{"formula": "Ni3Au", "sg": "Pmmm, #47", "xc": "revTPSS", "calculated band gap [eV]": 0.00}
{"formula": "Nb4TaC5", "sg": "P-6m2, #187", "case": "on the lattice of TaNb4N5", "xc": "r2SCAN+rVV10", "calculated band gap [eV]": 0.00}